First-principles data

We ran RPBE on the (210) surface of TaFeP (Pnma) (remark: on (210), nearest to Fe) and found that its barrier to splitting gaseous N2 in RPBE is 0.96 eV, its barrier to splitting adsorbed N2 in RPBE is 1.45 eV, its transition-state energy for splitting N2 in RPBE is 0.96 eV and its energy of N2's fragments side by side in RPBE is 0.56 eV.
When the (101) surface plane of Ru2MoZrAs2 (P2_1/m) is calculated with RPBE (remark: on (101), nearest to Ru), the barrier to splitting gaseous N2 in RPBE is 1.30 eV, the barrier to splitting adsorbed N2 in RPBE is 1.97 eV and the transition-state energy for splitting N2 in RPBE is 1.30 eV.
We ran RPBE on the (100) surface plane of Ru3ThC (Pm-3m) and found that its barrier to splitting gaseous N2 in RPBE is 0.16 eV, its barrier to splitting adsorbed N2 in RPBE is 1.40 eV, its transition-state energy for splitting N2 in RPBE is 0.16 eV, its adsorption energy of whole N2 in RPBE is -1.24 eV and its energy of N2's fragments side by side in RPBE is -1.08 eV.
When the (101) surface plane of NiScSi (Pnma) is calculated with RPBE, the barrier to splitting gaseous N2 in RPBE is 1.04 eV, the barrier to splitting adsorbed N2 in RPBE is 1.37 eV, the transition-state energy for splitting N2 in RPBE is 1.04 eV, the adsorption energy of whole N2 in RPBE is -0.33 eV and the energy of N2's fragments side by side in RPBE is -0.71 eV.